First-principles data

| Formula | Space group | Theory | E above hull [meV per atom] | Cohesive energy (E_coh) [eV atom⁻¹] | Mass density [g cm⁻³] | Formation energy with SOC [eV atom⁻¹] |
|---|---|---|---|---|---|---|
| Sr2WN3 | P-1, #2 | r2SCAN | 31 | 5.41 | 6.42 | -1.079 |